Computed values

Formula  Symmetry  Case  Method  Remark  Result
In5Cl9 (indium chloride)  R-3c  -  PBEsol  doubtful  direction-averaged hole mass m_h (harmonic mean) 2.870 m₀
Mg2SnSiN4  I-4  +1% biaxial strain in the (001) plane  PBEsol  -  direction-averaged hole mass m_h (harmonic mean) 1.024 m₀; E_strained − E_unstrained 1.013 meV atom⁻¹; avg. in-plane stress (+ = tension) 1.367 GPa
GaIn3SSe3  P3m1  biaxially strained by +1% in the (0001) plane, cell otherwise fixed  PBE+D3(BJ)  -  direction-averaged hole mass m_h (harmonic mean) 0.118 m₀; E_strained − E_unstrained 1.492 meV atom⁻¹; avg. in-plane stress (+ = tension) 0.877 GPa
Al2Ga6S2Se3Te3  Pm  -  GLLB-SC  -  direction-averaged hole mass m_h (harmonic mean) 0.416 m₀